At the r²SCAN level, Y6Ni2Sb (Immm) shows an absorptive part of the interband relative permittivity at 0.5 eV of 69, an absorptive part of the interband relative permittivity at 0.75 eV of 48, an absorptive part of the interband relative permittivity at 1 eV of 33, an absorptive part of the interband relative permittivity at 1.25 eV of 24, an absorptive part of the interband relative permittivity at 1.5 eV of 20 and an absorptive part of the interband relative permittivity at 2 eV of 15.

According to r²SCAN, Sc3AlB4 (Pmmm) has an absorptive part of the interband relative permittivity at 0.5 eV of 31, an absorptive part of the interband relative permittivity at 0.75 eV of 24, an absorptive part of the interband relative permittivity at 1 eV of 20, an absorptive part of the interband relative permittivity at 1.25 eV of 19, an absorptive part of the interband relative permittivity at 1.5 eV of 15 and an absorptive part of the interband relative permittivity at 2 eV of 13.

According to r²SCAN, Y2Al (P63/mmc) has an absorptive part of the interband relative permittivity at 0.5 eV of 27, an absorptive part of the interband relative permittivity at 0.75 eV of 23, an absorptive part of the interband relative permittivity at 1 eV of 25, an absorptive part of the interband relative permittivity at 1.25 eV of 29, an absorptive part of the interband relative permittivity at 1.5 eV of 28 and an absorptive part of the interband relative permittivity at 2 eV of 14.

According to r²SCAN, Fe2Pt3Zn (P4/mmm) has an absorptive part of the interband relative permittivity at 0.5 eV of 20, an absorptive part of the interband relative permittivity at 0.75 eV of 17, an absorptive part of the interband relative permittivity at 1 eV of 25, an absorptive part of the interband relative permittivity at 1.25 eV of 23, an absorptive part of the interband relative permittivity at 1.5 eV of 22 and an absorptive part of the interband relative permittivity at 2 eV of 25.

According to r²SCAN, ZrTiCr4 (F-43m) has an absorptive part of the interband relative permittivity at 3 eV of 20 and an absorptive part of the interband relative permittivity at 5 eV of 9.5.

At the r²SCAN level, DyNi2Ge2 (I4/mmm) shows an absorptive part of the interband relative permittivity at 3 eV of 9.6 and an absorptive part of the interband relative permittivity at 5 eV of 9.4.

At the r²SCAN level, Ti4Nb5In2 (C2/m) shows an absorptive part of the interband relative permittivity at 3 eV of 18 and an absorptive part of the interband relative permittivity at 5 eV of 11.

At the r²SCAN level, Y4Rh2Pt (R-3m) shows an absorptive part of the interband relative permittivity at 0.5 eV of 52, an absorptive part of the interband relative permittivity at 0.75 eV of 38, an absorptive part of the interband relative permittivity at 1 eV of 28, an absorptive part of the interband relative permittivity at 1.25 eV of 23, an absorptive part of the interband relative permittivity at 1.5 eV of 21 and an absorptive part of the interband relative permittivity at 2 eV of 18.